DFT results

Task: estimate the r²SCAN+rVV10 result for the reaction O-H* + O-SiH2(NEt2)* → (O)2SiH2* + HNEt2 (later ligand exchange; following O-H* + SiH2(NEt2)2 → O-SiH2(NEt2)* + HNEt2; the grafted Si is bonded to one O of the surface) on α-cristobalite SiO2(101) with 4.9 single silanols per nm² (1.63 nm² cell).
Answer: change in outward dipole moment per cell from the pre-reaction to the post-reaction surface (any gaseous product removed) -0.40 e Å

Task: estimate the r²SCAN+rVV10 result for the etch step (*Ge)GeBr3 → *GeBr + GeBr2(g) (GeBr2 leaving; once the site has reacted with 2 HBr) on H/Ge(100)-(2×1) with H-Ge-Ge-H dimers (1.28 nm² surface cell) (remark: may include the relief of strain in an etched pit).
Answer: change in outward dipole moment per cell after the reaction step and removal of any gaseous product, relative to the surface before the step 0.24 e Å